Calculated properties

formula, case, theory, aluminum–chlorine distance for the bond that the reaction forms [angstrom], Mayer bond order of the Al–Cl bond formed in the reaction
reactant complex (RC) for the ligand-exchange reaction Mo(CH3)3Cl2 + Al(CH3)3 → Mo(CH3)4Cl + Al(CH3)2Cl in the gas phase, spin-1/2 state, ωB97X-D3(BJ), 2.51, 0.33
the product complex of the gas-phase ligand exchange Mo(CH3)Cl4 + Al(CH3)3 → Mo(CH3)2Cl3 + Al(CH3)2Cl, doublet, ωB97X-D3(BJ), 2.26, 0.66
product complex of the gas-phase ligand exchange ZnCl2 + Al(N(CH3)2)3 → Zn(N(CH3)2)Cl + Al(N(CH3)2)2Cl, calculated as a singlet, ωB97X-D3(BJ), 2.13, 1.16